α-cristobalite SiO$_{2}$(101) slab bearing 4.9 single silanols (≡Si-OH) per square nanometer of surface, band of the Si-O stretch of OH bonded to Hf and Si (one mode per cell) at the reacting site before the step O-HfBr3* + H2S → O-HfBr2(SH)* + HBr (earlier: HfBr4 binds at O-H and loses Br as HBr), computational cell 1.6 nm² in area by r2SCAN+rVV10 -> mean bond distance of the stretching bonds 1.677 Å, axial component of the bond's Cartesian interatomic force constant 18.4 eV/Å²
HfO$_{2}$:(La,H) in the polar Pca2₁ phase, 6.25% cation-site La and 3.12% anion-site H, unstressed, one Hf$_{30}$La$_{2}$O$_{62}$H$_{2}$ SQS, +P to −P along the lowest unconstrained path located, 32 f.u. switched by LDA (remark: not checked against measurements) -> energy barrier for polarization reversal 38.9 meV per formula unit
monoclinic HfO$_{2}$ (No. 14), Lu on the Hf site complexed with C on the O site, energetically preferred configuration in each charge state by DD-r2SCAN (remark: not checked against measurements) -> Ω$_{rel}$ at q = 0 7.9 Å³
MgO (No. 225), H interstitial complexed with Na on the Mg site, charge state -1, total spin 1/2, approximate point group C3v by HSE (remark: this charge is never the stable one) -> N↑ − N↓ summed over all H atoms 0.54 electrons, N↑ − N↓ summed over all Mg atoms 0.02 electrons, N↑ − N↓ summed over all Na atoms 0.00 electrons, N↑ − N↓ summed over all O atoms 0.44 electrons
tetragonal BaTiO$_{3}$ (No. 99), Nb on the Ba site by r2SCAN with HSE06 band edges (remark: the perfect host is probably unstable at 0 K; a further charge may be stable) -> most positive thermodynamically stable charge state 3 e
SiH3CH3 adsorbed on Si-terminated tetragonal MoSi2(112) precovered with 12.1 O per nm², 1.24 nm² cell by rev-vdW-DF2 (remark: the surface itself rearranges; the layer has a lower arrangement that the search missed; may include a further rebuilding of the surface) -> q$_{Bader}$(ads) 0.07 e, change in work function due to adsorption -0.83 eV, highest unscaled harmonic adsorbate frequency ω$_{max}$ 3040 cm-1
bare (110) surface of rutile GeO$_{2}$, etch step *OH + *OH → *O + H2O(g) (H2O forming from OH and a neighbouring OH; once the site has reacted with 2 HF), simulation box with 1.07 nm² in-plane area by r2SCAN+rVV10 (remark: sensitive to the slab's thickness) -> out-of-plane dipole change per cell at the transition state (relative to the surface before reaction, positive outwards) -0.16 e Å, highest occupied orbital energy ε$_{HOMO}$ of the slab relative to E$_{vac}$ (post-step, any volatile product removed) -8.78 eV, position of the slab's lowest empty electronic level after the step and loss of any gaseous product (vacuum level set to zero) -6.55 eV, outward surface dipole change per cell from before to after the step, with any gas-phase product removed -0.40 e Å
the reaction Cu(hfac)(cod)* → Cu(CF3C(O)CC(CF3)O)(cod)* + H* on Al-terminated θ-CuAl2(001) precovered with 3.8 CH3 per nm², 1.83 nm² cell, cod: 1,5-cyclooctadiene, hfac: hexafluoroacetylacetonate by harmonic transition-state theory on rev-vdW-DF2 (remark: this method missed its lab check on clean surfaces' barriers; the surface itself rearranges; the search may have missed a lower arrangement of the layer; may be too fast, as any rise to the separated fragments isn't counted) -> log10 of the reactive uptake coefficient at 300 °C, excluding site blocking by the layer 0.0